{"compound": "magnesium zinc oxide Mg2ZnO3", "space_group": "#164", "system": "neutral Va_Zn, simulation box of 24 atoms", "method": "PBEsol+D3(BJ)", "total spin moment per cell [Bohr magnetons]": 2, "maximum local spin moment [Bohr magnetons]": 0.246}
{"compound": "chromium(III) sulfide", "space_group": "#148", "system": "neutral B_i, simulation box of 30 atoms", "method": "PBEsol", "remark": "doubtful: the moment doesn't fit the electron count, so bands are partly filled on this k-mesh", "total spin moment per cell [Bohr magnetons]": 1.178, "maximum local spin moment [Bohr magnetons]": 2.437}
{"compound": "rhombohedral NaAsF6", "space_group": "R-3", "system": "Si substituting for As, 1 in 4", "method": "WC", "total spin moment per cell [Bohr magnetons]": 0.999, "maximum local spin moment [Bohr magnetons]": 0.126}
{"compound": "ordered Ga0.5Al0.5N", "space_group": "#8", "system": "neutral Va_Ga (site 2 of 3), simulation box of 36 atoms", "method": "r2SCAN", "total spin moment per cell [Bohr magnetons]": 3, "maximum local spin moment [Bohr magnetons]": 0.466}
{"compound": "half-Heusler YAuSn", "space_group": "#216", "system": "neutral Y_Au, simulation box of 24 atoms", "method": "PBEsol", "remark": "doubtful", "total spin moment per cell [Bohr magnetons]": 0.145, "maximum local spin moment [Bohr magnetons]": 0.024}
{"compound": "CsLaNF", "space_group": "#160", "system": "O_N, 1-in-7 replacement", "method": "PBEsol", "remark": "doubtful", "total spin moment per cell [Bohr magnetons]": 0.407, "maximum local spin moment [Bohr magnetons]": 0.043}
{"compound": "WMo3O12", "space_group": "Pm", "system": "N substituting for O (site 10 of 12), 8.33% N", "method": "rVV10", "total spin moment per cell [Bohr magnetons]": 1, "maximum local spin moment [Bohr magnetons]": 0.552}
{"compound": "Li6O2ClBr", "space_group": "P4/mmm", "system": "neutral Br vacancy, 40-atom cell", "method": "PBEsol", "total spin moment per cell [Bohr magnetons]": 1, "maximum local spin moment [Bohr magnetons]": 0.011}
{"compound": "tungsten sulfoselenide", "space_group": "#187", "system": "Bi_S (site 2 of 2), 1-in-12 replacement", "method": "vdW-DF", "remark": "doubtful", "total spin moment per cell [Bohr magnetons]": 0.911}
{"compound": "CaFCl", "space_group": "#59", "system": "Se_Cl, biaxial ε_∥ = +1.2% on (100), 12.5% Se", "method": "PBE", "total spin moment per cell [Bohr magnetons]": 1, "maximum local spin moment [Bohr magnetons]": 0.487}
{"compound": "Li4NF", "space_group": "#88", "system": "neutral Va_N, simulation box of 24 atoms", "method": "PBEsol", "remark": "doubtful", "total spin moment per cell [Bohr magnetons]": 0.208, "maximum local spin moment [Bohr magnetons]": 0.003}
{"compound": "ordered Sn1.5Si1.5N4", "space_group": "#6", "system": "Al_Si (site 2 of 3), 1-in-6 replacement", "method": "r2SCAN", "total spin moment per cell [Bohr magnetons]": 1, "maximum local spin moment [Bohr magnetons]": 0.136}
{"compound": "zinc cobalt sulfide ZnCo2S4", "space_group": "#227", "system": "neutral F_i, simulation box of 28 atoms", "method": "PBEsol", "remark": "doubtful: the moment doesn't fit the electron count, so bands are partly filled on this k-mesh", "total spin moment per cell [Bohr magnetons]": 0.785, "maximum local spin moment [Bohr magnetons]": 0.554}
{"compound": "ordered W0.25Mo0.75Te2", "space_group": "#187", "system": "neutral Va_Te (site 4 of 4), simulation box of 36 atoms", "method": "rVV10", "total spin moment per cell [Bohr magnetons]": 2, "maximum local spin moment [Bohr magnetons]": 0.539}
{"compound": "ordered In0.8Al0.2P", "space_group": "#8", "system": "neutral Va_P (site 1 of 5), simulation box of 30 atoms", "method": "HSE06", "remark": "doubtful", "total spin moment per cell [Bohr magnetons]": 0.500, "maximum local spin moment [Bohr magnetons]": 0.053}
{"compound": "AgCoO2", "space_group": "P63/mmc", "system": "Zn substituting for Co, 25% Zn", "method": "WC", "remark": "doubtful", "total spin moment per cell [Bohr magnetons]": 0.982, "maximum local spin moment [Bohr magnetons]": 0.297}